Calculated properties

beta-cristobalite SiO2 (space group I-42d), +1% biaxial strain in the (001) plane by DFT (PBE) → ε$_⊥$ (normal to the (001) plane) -0.349 %
Sn$_2$SiGeO$_8$ (space group No. 65), at 4 GPa by DFT (PBEsol) → lattice constant a 6.321 angstrom, unit-cell edge length b 6.442 angstrom, lattice parameter c 5.990 angstrom, density 6.346 g/cm³, mean nearest-neighbour (NN) spacing 1.853 angstrom, shortest Si–neighbor distance in the first coordination shell 1.774 angstrom
SiTiN$_2$ (space group No. 166) by DFT (PBE) → volume per atom 8.7 Å³/atom
TiWV$_2$O$_8$ (space group No. 6) by DFT (PBE) → lattice constant a 4.686 angstrom, unit-cell edge length b 2.918 angstrom, lattice parameter c 9.389 angstrom, density 5.971 g/cm³, mean nearest-neighbour (NN) spacing 1.921 angstrom, lattice angle β of the conventional cell 91.02 degrees
GeSe, sheet, +0.8% biaxial strain in its plane by DFT (PBEsol) → mean nearest-neighbour (NN) spacing 2.501 angstrom, thickness t measured between outermost atomic centres 2.626 angstrom, shortest Ge–neighbor distance in the first coordination shell 2.501 angstrom, distance from Ge to its farthest first-shell neighbor 2.671 angstrom
zinc-blende SnGe, at 1 GPa by DFT-LDA → theoretical bandgap energy 0.00 eV
MnTbSi (space group No. 62) by DFT (PBE) → ΔE$_f$ -0.53 eV atom⁻¹
BiNbCaNaO$_6$ (space group No. 216) by r2SCAN meta-GGA → electronic density of states near the Fermi level (within about 0.2 eV) 0.164 states/eV per atom
Sn$_7$Si$_9$ (space group No. 160), -4.5% equibiaxial strain in (0001), other strain components zero by DFT (PBEsol) → mean nearest-neighbour (NN) spacing 2.424 angstrom, shortest Sn–neighbor distance in the first coordination shell 2.491 angstrom, distance from Sn to its farthest first-shell neighbor 2.748 angstrom
γ-indium monoselenide by PBEsol+D3(BJ) → theoretical direct band gap 0.296 eV [experimental value: smallest direct gap 1.35 eV (rhombohedral)]
MoW$_3$O$_{12}$ (space group No. 75), biaxial ε$_∥$ = -0.75%, (001) plane by HSE06@PBE → theoretical direct band gap 2.275 eV
CdZnTe2 (space group P3m1) by DFT (PBE) (remark: without LO-TO splitting) → ω$_{max}$(Γ) 163 cm^-1